[PBEsol, with HSE06's band energies] CdSc2O4 [Fd-3m]: acoustic phonons' share of the electrons' resistance, to the nearest 5% = 0.00 %, momentum relaxation time of electrons = 44 fs, electron mobility from full matrix elements, along the best axis = 190 cm²/(V s), size of the Seebeck coefficient with 10¹⁸ electrons per cm³, by that model = 320 μV/K, electrons' density-of-states mass on HSE06's bands = 0.39 mₑ, weighted electron mobility, the mobility times the density-of-states mass to the power 3/2 = 47 cm²/(V s)
[r²SCAN] Sc5In3 [P6_3/mcm]: volume = 23.9 Å³ per atom
[optB88-vdW] Nb5Al2C3 [R-3m]: density = 6.57 g/cm³, energy above competing phases = -1 meV/atom, states at Fermi level = 0.35 per eV per atom
[strained cells' levels (r2SCAN, without spin-orbit coupling)] RbK2Au3P2 [R-3m]: holes' deformation potential = 2.3 eV
[r²SCAN] DyNiBi [F-43m], (110) surface plane, no spin: surface energy = 1.24 J/m²
[HSE06] magnesium thiogallate [P-3m1]: theoretical band gap = 2.30 eV
[r²SCAN] GaTi3N2 [P6_3/mmc]: width of the hyperbolic range of photon energy = 0.00 eV, chroma C* = 4, lightness L* = 81, redness a* = 3, yellowness b* = 2, least plasma energy over polarisations = 2.55 eV
[r2SCANh] alpha-zinc metaphosphate (remark: without LO-TO splitting): highest zone-center phonon = 1278 cm⁻¹
[r²SCAN] YAG (YAG) [Ia-3d]: static dielectric constant = 11.1; vs measured: static permittivity = 10.6 (garnet)
[r²SCAN] Cu4NiS4 [I-42m]: shear modulus = 31 GPa, Young's modulus = 83 GPa
[Boltzmann equation in r2SCAN] Li3La7Fe2O16 [Cm]: mean width of the phonons, as a share of their frequency, at 300 K by the Boltzmann equation in r2SCAN = 14.30 %
[r²SCAN] HgCd2Te3 [Cc]: magnetic moment = 0.00 μB per atom
[r2SCAN+U] rock salt manganese(II) oxide [Fm-3m]: free path beyond which half of the heat is carried at 300 K by the Boltzmann equation in r2SCAN+U = 59.6 nm, share of the heat-carrying phonons' scattering that is by four-phonon collisions at 300 K by the Boltzmann equation in r2SCAN+U = 18.5 %
[r²SCAN] AcAsO [Cmcm]: magnetic moment = 0.00 μB per atom
[r²SCAN] Ba2CuO2I [P2_1/m], (001) surface plane: ionization energy = 3.94 eV
[r²SCAN] ThCo2Ga3 [P6/mmm], (10-10) surface plane: surface energy = 1.22 J/m²
[HSE06] NdPa2O6 [P-3m1] (remark: 4f levels left out): theoretical least direct gap = 0.95 eV
[a learned potential, harmonic, on a structure that the potential relaxed and DFT didn't] Ag2CdSnTe4 [I-42m]: lowest optical phonon at Γ (negative if imaginary) by a learned potential = 24 cm⁻¹, highest phonon at Γ without the LO shift by a learned potential = 193 cm⁻¹, lowest phonon among the waves that double the cell (negative if imaginary) by a learned potential = 16 cm⁻¹, most imaginary phonon (negative, or 0 if there is none) by a learned potential = 0 cm⁻¹, top of the phonon spectrum by a learned potential = 200 cm⁻¹, mean phonon frequency by a learned potential = 104 cm⁻¹
[the Boltzmann equation for a metal (r2SCAN, scaled by Ziman's formula, with PBEsol's spin-orbit correction)] CaHf3N4 [Pm-3m], spin-orbit: if heavy: phonon-limited resistivity at 77 K by Ziman's formula in r2SCAN, with any correction for spin-orbit coupling = 2.18 μΩ cm
[r²SCAN] SmMg2Ga4 [Immm], (112) surface: surface energy = 0.94 J/m²
[r2SCAN+rVV10] CaZrV2O8 [I-4m2]: shear modulus = 57 GPa, Young's modulus = 153 GPa
[Boltzmann equation in r2SCAN] Cu6MnNbSe8 [F-43m]: share of the lattice thermal conductivity that is tunnelling between modes at 300 K by the Boltzmann equation in r2SCAN = 2.43 %, mean width of the phonons, as a share of their frequency, in r2SCAN at 300 K = 2.5 %
[r²SCAN] Ba2SrSeO6 [Fm-3m]: bulk modulus = 116 GPa
[r²SCAN] Sc3GaO [Pm-3m]: phonon-limited resistivity at 300 K along the best direction in r2SCAN, with any correction for spin-orbit coupling = 32.45 μΩ cm